First-principles data

In experiments on GeBiSbTe4 (trigonal, R-3m), the band gap is 0.2 eV.
Task: estimate the hybrid DFT (HSE06) result for GeBiSbTe4 in Pm.
Answer: calculated band gap 0.48 eV

Task: estimate the PBEsol+D3(BJ) result for the (110) surface of KCuH2 in C2/m (8.3 Å film).
Answer: calculated band gap 1.63 eV

Q: What does DFT (PBEsol) give for the (110) surface of LiZrRhSn in F$\bar{4}$3m, cubic (6.8 Å slab)?
A: The calculated band gap is 0.00 eV.

Task: estimate the HSEsol result for the (101) surface of yttrium fluoroselenide in P4/nmm, tetragonal (10.1 Å slab).
Answer: calculated band gap 2.55 eV

Task: estimate the HSE12 result for a two-dimensional crystal of PdCuBr$_{6}$ in C2/m, monoclinic (thickness of 2 layers).
Answer: calculated band gap 1.68 eV

Q: What does DFT (PBEsol) give for the (100) surface of ordered Hg$_{0.2}$Zn$_{0.8}$Te in I$\bar{4}$m2, tetragonal (6.5 Å slab)?
A: The calculated band gap is 1.25 eV.

Task: estimate the HSEsol result for the (010) surface of ZnVO$_{3}$ in Cmcm, orthorhombic (10.2 Å slab).
Answer: calculated band gap 3.11 eV

Q: What does DFT (r2SCAN) give for the (100) surface of In$_{3}$GaAl$_{2}$N$_{6}$ in C2, monoclinic (5.0 Å slab)?
A: The calculated band gap is 0.97 eV.

Task: estimate the hybrid DFT (HSE06) result for MgCd3ZnS3Se2 in Cm.
Answer: calculated band gap 2.24 eV

When bulk Cu2O (Pn-3m) is measured, the band gap is 2.17 eV (yellow exciton series).
Q: What does hybrid DFT (HSE06) give for the (100) surface of Cu2O in P43212 (3.7 Å film) (remark: doubtful: a label or description may not fit the structure that was computed)?
A: The calculated band gap is 1.41 eV.

Task: estimate the hybrid DFT (HSE06) result for the (110) surface of RhPdZnGa in F$\bar{4}$3m, cubic (4.2 Å slab).
Answer: calculated band gap 0.00 eV

Q: What does hybrid DFT (HSE06) give for the (100) surface of Ta$_{3}$Mo in Pmma, orthorhombic (6.9 Å slab)?
A: The calculated band gap is 0.00 eV.